Ge5SiC in Imm2, #44; DFT (LDA); DOS within ~0.4 eV of EF: 0.111 states/eV per atom
AgIn3 in Pm-3m, Sn substituting for In (10-fold site), 1 in 18; DFT (LDA); DOS within ~0.4 eV of EF: 0.400 states/eV per atom
MoTiW2S8 in Pmm2, #25, neutral interstitial hydrogen atom (H_i), supercell size: 24 atoms; HSE06+D3(BJ); DOS within ~0.4 eV of EF: 0.115 states/eV per atom
W3TaS5Te3 in Pm, #6, bromine substituting for sulfur (BrS) (site 2 of 5), 1 out of 10; rVV10; DOS within ~0.4 eV of EF: 0.333 states/eV per atom
In4Ni in R-3m, #166, magnesium substituting for indium (MgIn) (12-fold site), 1 out of 28; DFT (r2SCAN) (remark: doubtful: the cells may differ in a second way, such as a distortion that only some of them made, so their differences needn't come from the stated change); DOS within ~0.4 eV of EF: 0.417 states/eV per atom
In3Cu8Ag in P3m1, #156, neutral indium monovacancy (VIn) (next to 12 Cu and 4 In), supercell size: 36 atoms; r²SCAN+D4; DOS within ~0.4 eV of EF: 0.337 states/eV per atom
Ti3Si in Pm-3n, #223; MS1; DOS within ~0.4 eV of EF: 1.336 states/eV per atom
ordered Hf0.25Ti0.75N in I4/mmm, #139; DFT (r2SCAN); DOS within ~0.4 eV of EF: 0.427 states/eV per atom
AlZn5Cu6 in C2/m, #12; hybrid DFT (HSE06); DOS within ~0.4 eV of EF: 0.192 states/eV per atom
MgRh2Si in Fm-3m, neutral Mg vacancy, 32-atom cell; HISS; DOS within ~0.4 eV of EF: 0.135 states/eV per atom
SnTi2 in P6_3/mmc, #194; hybrid DFT (HSE06); DOS within ~0.4 eV of EF: 0.444 states/eV per atom
Pd4Lu3 in R-3, #148, copper substituting for palladium (CuPd) (site 2 of 3), 1 out of 16; rev-vdW-DF2; DOS within ~0.4 eV of EF: 0.498 states/eV per atom
ZnCa3O in R-3m, #166; r²SCAN+rVV10; DOS within ~0.4 eV of EF: 0.549 states/eV per atom
FeBe12 in I4/mmm, #139, neutral iron monovacancy (VFe), supercell size: 52 atoms; WC; DOS within ~0.4 eV of EF: 0.179 states/eV per atom
LaIrSiN in P4/nmm, Sb substituting for Ir, 1 in 8; DFT-PBEsol; DOS within ~0.4 eV of EF: 0.334 states/eV per atom
ordered AlAs0.5Sb0.5 in Cm, #8, tin substituting for antimony (SnSb) (site 1 of 3), 1 out of 8; DFT-PBEsol; DOS within ~0.4 eV of EF: 0.332 states/eV per atom